At the DFT (r2SCAN) level, Li3Sc2NpS6 in C2/m shows a nearest neighbours (Li–S) of 2.57 Å, a nearest neighbours (Sc–S) of 2.60 Å and a nearest neighbours (Np–S) of 2.76 Å.
At the DFT (r2SCAN) level, TaNb$_{3}$V in C2/m shows a nearest neighbours (Nb–V) of 2.75 Å and a nearest neighbours (Ta–Nb) of 2.79 Å.
At the DFT (r2SCAN) level, YCu$_{4}$Ga$_{8}$ in I4/mmm shows a nearest neighbours (Cu–Ga) of 2.56 Å, a nearest neighbours (Ga–Ga) of 2.67 Å and a nearest neighbours (Y–Ga) of 3.02 Å.
According to DFT (r2SCAN), Ni$_{8}$Si$_{2}$As in C2/m has a nearest neighbours (Ni–Si) of 2.24 Å and a nearest neighbours (Ni–As) of 2.34 Å.
According to DFT (r2SCAN), Y$_{2}$WIr$_{3}$ in P6$_{3}$/mmc has a nearest neighbours (W–Ir) of 2.63 Å and a nearest neighbours (Y–Ir) of 3.02 Å.
According to DFT (r2SCAN), Ba2Pd2Al in Fdd2 has a nearest neighbours (Pd–Al) of 2.58 Å and a nearest neighbours (Ba–Pd) of 3.27 Å.
According to DFT (r2SCAN), Ti$_{2}$CuIn in P4/mmm has a nearest neighbours (Ti–Cu) of 2.69 Å and a nearest neighbours (In–In) of 2.89 Å.
At the DFT (r2SCAN) level, CaMg$_{2}$Pd$_{2}$ in P4/mbm shows a nearest neighbours (Mg–Pd) of 2.76 Å and a nearest neighbours (Ca–Pd) of 2.95 Å.